lacunar spinel GaTi4S8 by r2SCAN -> largest atomic moment 0.47 μB, magnetisation 0.00 T, size of the spin polarisation at Fermi level 0.00 %, lead of parallel spins over the best other order -13 meV per magnetic atom
tetragonal Cs2CuO2 in No. 139 by rev-vdW-DF2 (remark: the magnetic order is undecided) -> largest atomic moment 0.35 μB, magnetisation 0.09 T, size of the spin polarisation at Fermi level 100 %, lead of parallel spins over the best other order 0.0 meV per magnetic atom